crystal	space group	functional	lattice parameter a [Å]	b [Å]	c-axis lattice parameter [Å]	theoretical density [g/cm^3]	average distance from each atom to its closest neighbor [Å]	shortest Hf nearest-neighbour distance [Å]
orthorhombic HfSi$_{2}$O$_{6}$	C222	DFT (PBE)	5.211	9.892	6.016	3.541	1.664	1.941